crystal & symmetry & case & experiment & functional & theoretical bandgap [eV] \\
\hline
YZn & Pm-3m & on the lattice of LaZn & unstrained YZn (Pm-3m): band gap 0 eV (a metal, no gap) & PBE & 0.00 \\
C15 Laves phase BaPd$_{2}$ & - & under biaxial strain of +2.4% in the (001) plane, other dimensions fixed & - & TPSS & 0.00 \\